- LuScAu<sub>2</sub>O<sub>6</sub> [P2/m], (100) biaxial strain, ε = +1.5%: r2SCAN+SOC theoretical band gap 0.31 eV